Simulation summary

rev-vdW-DF2 gives the reaction CH3C(C)CHC(CH3)CH2O* + O* → CH3C(C)CHC(CH3)CHO* + OH* on Ru(10-11) a C-H distance in the transition state (breaking bond) of 1.41 Å, a H-O distance in the transition state (forming bond) of 1.20 Å, a magnitude of the transition state's imaginary frequency (rigid slab) of 1459 cm-1, a net Bader charge on the adsorbate in the transition state of -1.75 e and a zero-point correction to the forward barrier of -0.20 eV.